When tetragonal In2BiP (P-4m2, no. 115) is calculated with r²SCAN, the compression modulus is 48 GPa. We ran GGA-PBEsol on Sr2LuFeO6 (Fm-3m) and found that its compression modulus is 159 GPa. We ran rev-vdW-DF2 on hexagonal CdSe (P63/mmc, no. 194) (started as NiAs type) and found that its compression modulus is 65 GPa. When CdSe (P63mc) is measured, the bulk modulus is 53.2 GPa (ultrasonics). When tetragonal LaPdAl5 (P4/mmm, no. 123) is calculated with BLYP, the compression modulus is 59 GPa. When Pt5CuSi (P4/mmm) (on the lattice of Pt5AgSi) is calculated with HSE06, the compression modulus is 180 GPa. When trigonal TaWAl10 (P312, no. 149) is calculated with r²SCAN, the compression modulus is 131 GPa. We ran HISS on tetragonal Y2NiZn (P4/mmm, no. 123) and found that its compression modulus is 74 GPa. We ran PET-MAD-S 1.6 (machine-learned potential) on rhombohedral ordered BaS0.25Se0.75 (R-3m, no. 166) and found that its compression modulus is 41 GPa.